crystal	space group	case	method	remark	result
wurtzite Ga0.75Sc0.25N with Gd on 16.7% of the cation sites	-	stress-free, one quasi-random Ga28Sc12Gd8N48 cell	r2SCAN+rVV10	-	mean Born effective charge of Ga (perpendicular to c) 2.75 e; mean Born effective charge of Ga (along c) 2.81 e; mean Born effective charge of Gd (perpendicular to c) 3.21 e; mean Born effective charge of Gd (along c) 3.49 e; mean Born effective charge of Sc (perpendicular to c) 3.06 e; mean Born effective charge of Sc (along c) 3.38 e
h-BN	P63/mmc	interstitial Mo	r2SCAN+rVV10 with HSE06 band edges	a lower state may be missing; a further charge may be stable; a charge may not be stable	lowest stable charge -2 e
gas-phase dissociative electron attachment e⁻ + Sn(CH2Ph)Cl3 → Sn(CH2Ph)Cl2⁻ + Cl	-	-	B2GP-PLYP-D3(BJ)//ωB97X-D3(BJ)	not checked against measurements	thermochemical threshold energy at 0 K 0.31 eV
decomposition of adsorbed SiCl3N(C(CH3)(NCH3))(CH3) to adsorbed N,N'-dimethylacetamidinate and adsorbed SiCl3 over Si-terminated NiSi2(111)	-	Me-amd: N,N'-dimethylacetamidinate	harmonic transition-state theory on rev-vdW-DF2	this method missed its lab check on barriers; only an estimate, as no saddle converged	log10 of the backward rate constant in s⁻¹ (300 °C, per site at unit coverages) -5.1; log10 of the reaction probability per collision from the gas (300 °C) -9.5
vacant O site in a stack of non-crystalline HfO2 between Ru(0001) contacts	-	2.3 Å from the outermost atomic plane of the electrode at interface 2, coordinated by 3 Hf and 1 Ru, 10.5×10¹³ cm⁻²	HSE06	one site in one model; the defect moves or rebonds away from this site; includes another atom's leaving its site; run without spin	number of Bader electrons that the electrode gains from the defect 0.93
HNEt2 adsorbed on bare NiAl(110)	-	undissociated, 1.08 molecules/nm²	r2SCAN+rVV10	-	shortest bond from adsorbate N to surface Al 2.11 Å; largest change in C-N bond length on adsorption 0.038 Å; largest change in C-H bond length on adsorption -0.014 Å
Nb5Cu4Si4	I4/m, #87	at the r2SCAN equilibrium geometry	r²SCAN	-	ballistic conductance per area (across the (001) plane) 0.301 ×10¹⁵ S/m²; ballistic conductance per area (across the (100) plane) 0.249 ×10¹⁵ S/m²; ballistic conductance per area (across the (110) plane) 0.253 ×10¹⁵ S/m²; ballistic conductance per area (across the (101) plane) 0.297 ×10¹⁵ S/m²; ballistic conductance per area (across the (111) plane) 0.292 ×10¹⁵ S/m²
monoclinic hafnium oxide	-	point defect Sn_Hf, spin magnetic moments of 1 and 0 μB in charge states +1 and 0, respectively	HSE06	-	mass-weighted displacement ΔQ between the charge states (+1/0) 3.10 amu^½ Å; largest displacement of an atom between the charge states (+1/0) 0.15 Å
amorphous In-Ga oxide (In:Ga = 1:1)	-	O atom (bonded to 2 In and 1 Ga at 1.83 to 2.24 Å), defect-free, quenched sample 4	HSE06 on r2SCAN geometries	such values missed their lab check; a learned potential made the glass	quadrupole coupling C_Q of ¹⁷O 3.93 MHz
lithium interstitial in amorphous Ru50Ta50	-	geometry-optimized from the largest cavities, site average	PBEsol on r2SCAN geometries	the same calculation in r2SCAN missed its lab check; a learned potential made the glass; some hops end in hardly any well; single hops understate the barrier to diffusion	barrier of the easiest single hop 0.88 eV
monoclinic zirconia	-	point defect Pb_Zr	G0W0@r2SCAN + r2SCAN relaxation energies	spin-orbit coupling matters here, and is left out; the host's gap may be too narrow; the carriers probably lie mostly on the host's atoms; not converged with the cell's size; not checked against measurements	transition level above valence band (0/-2) 2.98 eV
IGZO	P2/m, #10	(Li_Zn + V_In) complex, ordered-cation cell, In site, coordination number 6 (O), d_avg = 2.19 Å, M = 2 μB (q = 0), M = 1 μB (q = -1)	HISS	the same atoms are lower as another defect; such values missed their lab check	relaxation energy (charge 0, from the geometry of charge -1) 1.27 eV; Huang Rhys factor (charge 0, from the geometry of charge -1) 40; effective phonon energy (charge 0, along the 0/-1 configuration coordinate) 28 meV; relaxation energy (charge -1, from the geometry of charge 0) 1.37 eV; Huang Rhys factor (charge -1, from the geometry of charge 0) 38; effective phonon energy (charge -1, along the 0/-1 configuration coordinate) 33 meV
silicon	Fd-3m, #227	PKA on the Si sublattice, 144-atom simulation box at 0 K, one trajectory at recoil energy 15.7 eV, 4 bonded Si neighbours, knock-on along [-1 -0.32 -0.49] at 54° to the direction towards one of them, Si atom 4.5 Å forward along the recoil axis and 0.6 Å off it	r2SCAN molecular dynamics	-	kinetic energy of the struck atom (at 38.01 fs) 2.34 eV; kinetic energy of the struck atom (at 56.5 fs) 1.31 eV; kinetic energy of the struck atom (at 83.99 fs) 0.36 eV
4H-SiC slab with SiO2-covered polar surfaces	-	Si atom (bonded to 1 O at 1.69 Å, 1 H at 1.72 Å and 3 C at 1.90 to 1.91 Å; bonded to the added H; 0.8 Å into the 4H-SiC from the interface at the Si face (0001) of 4H-SiC) at interstitial H (charge -1; 2.5 Å into the 4H-SiC from the interface at the Si face (0001) of 4H-SiC) in a stack	PBEsol ΔSCF on HSE06 geometries	atoms' shifts narrowly missed their lab check; one small model of the interface; the frozen core made Si's shifts 12% too large in test molecules	core-level Si 2p binding-energy shift (relative to the same atom without the defect) -0.79 eV; initial-state part of the Si 2p shift (relative to the same atom without the defect) -0.67 eV; final-state (screening) part of the Si 2p shift (relative to the same atom without the defect) -0.12 eV
clean (110) surface of molybdenum	-	Cl atom (bonded to 3 Mo of the surface) of reacted HfCp2Cl2 (split into C10H9ClHf (on Mo), H (on Mo) and Cl (on Mo)), adsorbate coverage of 0.89 per nm²	r2SCAN ΔSCF on r2SCAN+rVV10 geometries	its lab check passed, but had no case like this; other products may be lower	core-level Cl 2p3/2 binding energy (from the Fermi level, calibrated to one measured line) 199.36 eV
initially bare Si0.5Ge0.5(100), with buckled dimers (p(2×2)), after adsorbing 4.9 HCl per nm²	-	removal of one surface atom as GeCl4(g), 1.23 nm² cell	r2SCAN+rVV10	not checked against measurements; a rebuilt layer, which a real surface needn't reach; an upper bound; one random arrangement of the alloy	removal energy (at the easiest site found, with any ligands taken from the surface) 4.64 eV